Calculated properties

DFT (PBE) predicts that CeAu4Si2 in Cmmm has a lattice constant a of 4.379 Å, a lattice constant b of 13.97 Å, a lattice constant c of 4.369 Å, a density of 12.23 g/cm³, a mean distance to the nearest neighbour of 2.579 Å and a shortest distance from Si to its first shell of neighbours of 2.346 Å.
DFT (PBEsol) predicts that Ba2SrCaTi4O12 in I4/mmm (-3% biaxial strain in the (110) plane) has a lattice constant a of 7.828 Å, a lattice constant c of 7.598 Å, a density of 5.612 g/cm³, a mean distance to the nearest neighbour of 2.074 Å, a shortest distance from Ca to its first shell of neighbours of 2.618 Å and a longest distance from Ca to its first shell of neighbours of 3.000 Å.